Relaxed structures from a DFT study of the etch step *In + *PH2 + HBr(g) → *In-Br + PH3(g) (HBr turning PH2 into PH3; once the site has reacted with 2 HBr) on bare InP(110)

They can include metastable forms and reference structures, such as a clean host or a free molecule. Learned potentials proposed many of the starting structures, and made any amorphous part.

A slab (Br3H3In30P30), relaxed in r2SCAN+rVV10 with the first 24 atoms held:
66
Lattice="12.4857 0 0 0 11.7716 0 0 0 25" pbc="T T F"
P 2.082 1.655 6
P 6.243 1.657 6.001
P 10.404 1.655 6
P 2.081 7.543 6.002
P 6.243 7.545 6.001
P 10.405 7.543 6.002
In 0 0.414 6.651
In 4.163 0.413 6.651
In 8.323 0.413 6.651
In 0 6.3 6.651
In 4.162 6.301 6.651
In 8.323 6.301 6.651
In 2.083 2.927 8.23
In 6.243 2.928 8.231
In 10.403 2.927 8.23
In 2.08 8.813 8.234
In 6.243 8.815 8.232
In 10.406 8.813 8.234
P 0 4.403 8.308
P 4.162 4.407 8.311
P 8.323 4.407 8.311
P 0 10.293 8.313
P 4.161 10.292 8.313
P 8.325 10.292 8.313
P 6.238 1.42 10.339
P 2.064 1.469 10.35
In 4.136 5.975 10.33
P 10.414 1.482 10.398
In 12.459 5.85 10.417
In 8.393 5.956 10.355
P 2.03 7.4 10.388
P 6.26 7.403 10.386
P 10.448 7.452 10.415
In 12.477 11.732 10.437
In 8.363 11.753 10.416
In 4.111 11.734 10.453
In 6.3 3.199 12.108
P 4.143 4.429 12.336
P 8.461 4.426 12.396
In 2.122 2.871 12.476
P 12.462 4.289 12.46
P 8.278 10.294 12.504
In 10.408 2.739 12.647
In 2.04 8.772 12.579
In 6.201 8.794 12.56
In 10.425 8.859 12.605
P 0.02 10.348 12.574
P 4.116 10.284 12.558
In 4.168 6.22 14.083
In 12.473 6.194 14.098
In 8.34 6.28 14.099
In 8.328 0.055 14.53
In 0.146 0.335 14.47
Br 6.419 2.189 14.567
In 3.768 11.669 14.701
P 2.175 1.857 14.758
P 2.079 7.393 14.75
P 6.237 7.46 14.759
P 10.423 7.489 14.78
P 10.373 1.52 14.931
P 6.116 11.137 15.928
Br 1.679 10.505 16.263
H 6.113 9.905 16.621
H 6.134 0.242 17.034
H 2.629 0.32 17.792
Br 3.5 1.167 18.57

A slab (Br3H3In30P30), relaxed in r2SCAN+rVV10 with the first 24 atoms held:
66
Lattice="12.4857 0 0 0 11.7716 0 0 0 25" pbc="T T F"
P 2.082 1.655 6
P 6.243 1.657 6.001
P 10.404 1.655 6
P 2.081 7.543 6.002
P 6.243 7.545 6.001
P 10.405 7.543 6.002
In 0 0.414 6.651
In 4.163 0.413 6.651
In 8.323 0.413 6.651
In 0 6.3 6.651
In 4.162 6.301 6.651
In 8.323 6.301 6.651
In 2.083 2.927 8.23
In 6.243 2.928 8.231
In 10.403 2.927 8.23
In 2.08 8.813 8.234
In 6.243 8.815 8.232
In 10.406 8.813 8.234
P 0 4.403 8.308
P 4.162 4.407 8.311
P 8.323 4.407 8.311
P 0 10.293 8.313
P 4.161 10.292 8.313
P 8.325 10.292 8.313
P 6.239 1.414 10.344
P 2.065 1.461 10.346
In 4.139 5.979 10.327
In 8.386 5.964 10.347
P 10.412 1.478 10.396
In 12.462 5.858 10.407
P 2.032 7.405 10.39
P 6.257 7.414 10.391
P 10.447 7.452 10.41
In 8.362 11.744 10.428
In 12.475 11.727 10.441
In 4.113 11.728 10.454
In 6.296 3.179 12.13
P 4.145 4.425 12.324
P 12.47 4.288 12.435
P 8.453 4.421 12.369
In 2.125 2.87 12.464
P 8.286 10.285 12.526
In 10.409 2.756 12.631
In 2.036 8.775 12.584
In 6.201 8.795 12.576
In 10.433 8.851 12.601
P 4.111 10.282 12.563
P 0.016 10.355 12.585
In 0.025 6.17 14.087
In 4.176 6.207 14.075
In 8.327 6.252 14.083
In 0.13 0.342 14.497
In 8.369 0.024 14.57
Br 6.438 2.259 14.611
P 10.434 7.429 14.744
In 3.707 11.667 14.697
P 2.16 1.879 14.753
P 2.095 7.389 14.758
P 6.242 7.446 14.769
P 10.367 1.563 14.909
P 6.069 11.175 15.892
Br 1.626 10.52 16.237
H 6.062 9.931 16.566
Br 9.812 9.969 16.831
H 6.096 0.25 17.023
H 9.614 11.108 17.681

A slab (Br3H3In30P30), relaxed in r2SCAN+rVV10 with the first 24 atoms held:
66
Lattice="12.4857 0 0 0 11.7716 0 0 0 25" pbc="T T F"
P 2.082 1.655 6
P 6.243 1.657 6.001
P 10.404 1.655 6
P 2.081 7.543 6.002
P 6.243 7.545 6.001
P 10.405 7.543 6.002
In 0 0.414 6.651
In 4.163 0.413 6.651
In 8.323 0.413 6.651
In 0 6.3 6.651
In 4.162 6.301 6.651
In 8.323 6.301 6.651
In 2.083 2.927 8.23
In 6.243 2.928 8.231
In 10.403 2.927 8.23
In 2.08 8.813 8.234
In 6.243 8.815 8.232
In 10.406 8.813 8.234
P 0 4.403 8.308
P 4.162 4.407 8.311
P 8.323 4.407 8.311
P 0 10.293 8.313
P 4.161 10.292 8.313
P 8.325 10.292 8.313
P 6.237 1.431 10.335
In 8.383 5.959 10.346
P 2.065 1.491 10.39
P 10.422 1.492 10.379
In 0.007 5.832 10.435
In 4.103 5.947 10.355
P 2.034 7.422 10.402
P 6.241 7.38 10.375
P 10.46 7.42 10.403
In 0.001 11.742 10.429
In 4.11 11.754 10.432
In 8.37 11.766 10.409
In 6.239 3.231 12.084
P 4.063 4.418 12.396
P 8.411 4.427 12.375
P 0.014 4.3 12.514
In 6.237 8.779 12.533
P 4.165 10.272 12.515
P 8.313 10.282 12.473
In 2.095 2.759 12.627
In 10.406 2.802 12.586
In 2.024 8.828 12.582
In 10.449 8.833 12.581
P 12.482 10.373 12.554
In 12.455 6.244 14.125
In 4.12 6.278 14.087
In 8.32 6.269 14.08
In 8.493 0.057 14.471
Br 6.275 2.104 14.5
In 12.484 0.205 14.598
In 4.049 11.718 14.608
P 6.224 7.469 14.744
P 2.049 7.489 14.775
P 10.378 7.497 14.777
P 2.165 1.596 14.898
P 10.362 1.666 14.856
P 6.364 11.101 15.883
Br 12.216 10.319 16.533
H 6.432 9.858 16.554
H 6.373 0.191 17.005
Br 2.99 10.217 17.329
H 4.334 10.116 17.805

A slab (Br2H2In30P30), relaxed in r2SCAN+rVV10 with the first 24 atoms held:
64
Lattice="12.4857 0 0 0 11.7716 0 0 0 25" pbc="T T F"
P 2.082 1.655 6
P 6.243 1.657 6.001
P 10.404 1.655 6
P 2.081 7.543 6.002
P 6.243 7.545 6.001
P 10.405 7.543 6.002
In 0 0.414 6.651
In 4.163 0.413 6.651
In 8.323 0.413 6.651
In 0 6.3 6.651
In 4.162 6.301 6.651
In 8.323 6.301 6.651
In 2.083 2.927 8.23
In 6.243 2.928 8.231
In 10.403 2.927 8.23
In 2.08 8.813 8.234
In 6.243 8.815 8.232
In 10.406 8.813 8.234
P 0 4.403 8.308
P 4.162 4.407 8.311
P 8.323 4.407 8.311
P 0 10.293 8.313
P 4.161 10.292 8.313
P 8.325 10.292 8.313
P 6.244 1.434 10.332
P 2.062 1.498 10.389
P 10.426 1.498 10.389
In 0 5.822 10.446
In 4.1 5.949 10.352
In 8.386 5.949 10.352
P 2.029 7.418 10.404
P 6.243 7.37 10.369
P 10.458 7.418 10.403
In 0.001 11.744 10.43
In 4.111 11.768 10.413
In 8.376 11.767 10.413
In 6.243 3.241 12.072
P 4.065 4.418 12.391
P 8.421 4.418 12.391
P 0 4.309 12.544
In 6.244 8.772 12.52
P 4.179 10.278 12.476
P 8.311 10.276 12.477
In 2.082 2.774 12.624
In 10.405 2.773 12.622
In 2.035 8.837 12.578
In 10.456 8.837 12.577
P 0.003 10.374 12.554
In 0.001 6.274 14.149
In 4.142 6.28 14.081
In 8.346 6.279 14.078
In 4.057 0.011 14.512
In 8.429 0.011 14.511
Br 6.241 2.061 14.477
In 0.001 0.174 14.627
P 6.245 7.474 14.733
P 2.092 7.519 14.785
P 10.396 7.519 14.784
P 2.154 1.607 14.89
P 10.333 1.605 14.887
P 6.245 11.066 15.926
H 6.248 9.832 16.613
Br 0.002 10.295 16.56
H 6.246 0.173 17.034

A slab (Br3In30P29), relaxed in r2SCAN+rVV10 with the first 24 atoms held:
62
Lattice="12.4857 0 0 0 11.7716 0 0 0 25" pbc="T T F"
P 2.082 1.655 6
P 6.243 1.657 6.001
P 10.404 1.655 6
P 2.081 7.543 6.002
P 6.243 7.545 6.001
P 10.405 7.543 6.002
In 0 0.414 6.651
In 4.163 0.413 6.651
In 8.323 0.413 6.651
In 0 6.3 6.651
In 4.162 6.301 6.651
In 8.323 6.301 6.651
In 2.083 2.927 8.23
In 6.243 2.928 8.231
In 10.403 2.927 8.23
In 2.08 8.813 8.234
In 6.243 8.815 8.232
In 10.406 8.813 8.234
P 0 4.403 8.308
P 4.162 4.407 8.311
P 8.323 4.407 8.311
P 0 10.293 8.313
P 4.161 10.292 8.313
P 8.325 10.292 8.313
P 6.228 1.419 10.333
P 2.07 1.474 10.349
P 10.41 1.488 10.391
In 0 5.876 10.393
In 4.165 5.949 10.363
In 8.339 5.946 10.374
P 2.059 7.4 10.388
P 6.246 7.449 10.431
P 10.43 7.411 10.39
In 12.481 11.743 10.418
In 8.347 11.76 10.391
In 4.106 11.719 10.469
In 6.3 3.109 12.192
P 0.058 4.36 12.445
P 4.173 4.401 12.392
P 8.422 4.419 12.43
In 2.144 2.843 12.496
In 10.476 2.89 12.545
P 8.286 10.213 12.45
P 12.482 10.369 12.536
In 2.032 8.786 12.569
In 10.466 8.806 12.564
P 4.069 10.332 12.612
In 6.118 8.812 12.668
In 8.714 0.237 14.074
In 0.028 6.237 14.125
In 4.189 6.225 14.121
In 8.345 6.296 14.117
In 0.071 0.356 14.446
Br 6.372 1.589 14.426
P 2.077 1.872 14.786
P 2.115 7.443 14.767
P 6.254 7.456 14.831
P 10.44 7.504 14.771
In 3.455 11.564 14.824
P 10.445 1.736 14.869
Br 1.092 10.467 16.224
Br 5.055 10.692 16.543

A slab (Br3In30P29), relaxed in r2SCAN+rVV10 with the first 24 atoms held:
62
Lattice="12.4857 0 0 0 11.7716 0 0 0 25" pbc="T T F"
P 2.082 1.655 6
P 6.243 1.657 6.001
P 10.404 1.655 6
P 2.081 7.544 6.002
P 6.243 7.545 6.001
P 10.405 7.544 6.002
In 0 0.414 6.65
In 4.163 0.413 6.651
In 8.323 0.413 6.651
In 0 6.3 6.651
In 4.162 6.301 6.651
In 8.323 6.301 6.651
In 2.083 2.927 8.23
In 6.243 2.928 8.231
In 10.403 2.927 8.23
In 2.08 8.813 8.234
In 6.243 8.815 8.232
In 10.406 8.813 8.234
P 0 4.403 8.308
P 4.162 4.407 8.311
P 8.323 4.407 8.311
P 0 10.294 8.313
P 4.161 10.292 8.313
P 8.325 10.292 8.313
P 6.25 1.421 10.337
P 2.07 1.463 10.344
P 10.41 1.483 10.381
In 8.336 5.91 10.405
In 12.455 5.906 10.369
In 4.177 5.959 10.352
P 2.058 7.397 10.384
P 6.259 7.443 10.427
P 10.404 7.425 10.4
In 4.134 11.741 10.435
In 8.364 11.741 10.417
In 12.474 11.735 10.432
In 6.278 3.052 12.249
In 2.068 2.972 12.389
P 4.172 4.4 12.363
P 12.433 4.369 12.386
P 8.388 4.391 12.49
P 4.127 10.249 12.535
P 8.337 10.295 12.499
In 10.416 2.803 12.581
In 2.021 8.752 12.581
In 10.442 8.824 12.583
P 0.016 10.365 12.57
In 6.272 8.8 12.663
In 4.18 6.214 14.091
In 12.473 6.204 14.096
In 8.34 6.3 14.167
In 3.39 0.044 14.334
In 0.068 0.395 14.452
Br 6.19 1.464 14.462
In 8.667 11.739 14.55
P 2.025 2.032 14.705
P 2.086 7.387 14.754
P 6.221 7.458 14.835
P 10.443 7.505 14.788
P 10.423 1.698 14.879
Br 1.649 10.588 16.121
Br 7.934 10.451 16.562

A slab (Br3In30P29), relaxed in r2SCAN+rVV10 with the first 24 atoms held:
62
Lattice="12.4857 0 0 0 11.7716 0 0 0 25" pbc="T T F"
P 2.082 1.655 6
P 6.243 1.657 6.001
P 10.404 1.655 6
P 2.081 7.543 6.002
P 6.243 7.545 6.001
P 10.405 7.543 6.002
In 0 0.414 6.651
In 4.163 0.413 6.651
In 8.323 0.413 6.651
In 0 6.3 6.651
In 4.162 6.301 6.651
In 8.323 6.301 6.651
In 2.083 2.927 8.23
In 6.243 2.928 8.231
In 10.403 2.927 8.23
In 2.08 8.813 8.234
In 6.243 8.815 8.232
In 10.406 8.813 8.234
P 0 4.403 8.308
P 4.162 4.407 8.311
P 8.323 4.407 8.311
P 0 10.293 8.313
P 4.161 10.292 8.313
P 8.325 10.292 8.313
P 6.245 1.448 10.347
P 2.073 1.491 10.373
P 10.413 1.49 10.372
In 0.001 5.877 10.392
In 4.158 5.92 10.389
In 8.329 5.922 10.387
P 2.066 7.396 10.386
P 6.243 7.417 10.418
P 10.421 7.397 10.386
In 0 11.752 10.416
In 4.13 11.762 10.41
In 8.357 11.758 10.413
In 6.241 3.087 12.257
P 0.001 4.361 12.437
In 2.086 2.877 12.528
In 10.403 2.876 12.525
P 4.125 4.422 12.478
P 8.361 4.418 12.474
P 0.002 10.315 12.533
P 4.16 10.289 12.467
P 8.327 10.288 12.47
In 2.077 8.795 12.553
In 6.243 8.807 12.624
In 10.412 8.798 12.554
In 12.481 6.253 14.092
In 0 0.468 14.198
In 4.161 6.32 14.164
In 8.322 6.315 14.156
Br 6.244 1.501 14.491
In 3.764 11.717 14.508
In 8.722 11.722 14.508
P 2.067 1.74 14.806
P 10.421 1.745 14.805
P 2.05 7.519 14.775
P 6.245 7.526 14.841
P 10.43 7.515 14.775
Br 4.236 10.409 16.565
Br 8.258 10.411 16.568

A slab (Br3In30P29), relaxed in r2SCAN+rVV10 with the first 24 atoms held:
62
Lattice="12.4857 0 0 0 11.7716 0 0 0 25" pbc="T T F"
P 2.082 1.655 6
P 6.243 1.657 6.001
P 10.404 1.655 6
P 2.081 7.543 6.002
P 6.243 7.545 6.001
P 10.405 7.543 6.002
In 0 0.414 6.651
In 4.163 0.413 6.651
In 8.323 0.413 6.651
In 0 6.3 6.651
In 4.162 6.301 6.651
In 8.323 6.301 6.651
In 2.083 2.927 8.23
In 6.243 2.928 8.231
In 10.403 2.927 8.23
In 2.08 8.813 8.234
In 6.243 8.815 8.232
In 10.406 8.813 8.234
P 0 4.403 8.308
P 4.162 4.407 8.311
P 8.323 4.407 8.311
P 0 10.293 8.313
P 4.161 10.292 8.313
P 8.325 10.292 8.313
P 6.233 1.438 10.341
In 8.355 0 10.39
P 2.066 1.496 10.373
P 10.42 1.493 10.383
In 0.01 5.874 10.399
In 4.146 5.919 10.39
In 8.338 5.933 10.376
P 2.065 7.406 10.395
P 6.241 7.417 10.413
P 10.43 7.401 10.389
In 0.005 11.745 10.424
In 4.112 11.755 10.418
In 6.241 3.12 12.213
P 8.383 4.399 12.427
P 8.317 10.214 12.441
In 10.465 2.905 12.528
P 0.043 4.39 12.478
P 4.109 4.404 12.465
P 4.126 10.303 12.494
P 12.482 10.379 12.544
In 2.077 2.816 12.57
In 2.028 8.817 12.567
In 6.168 8.785 12.628
In 10.486 8.792 12.567
In 8.814 0.206 14.077
In 8.331 6.278 14.106
In 0.012 6.287 14.154
In 4.147 6.295 14.151
Br 6.334 1.51 14.443
In 0.033 0.235 14.584
In 3.743 11.708 14.571
P 2.077 1.742 14.845
P 10.463 1.79 14.838
P 2.081 7.541 14.799
P 6.256 7.479 14.816
P 10.397 7.509 14.782
Br 12.382 10.337 16.478
Br 4.669 10.497 16.54
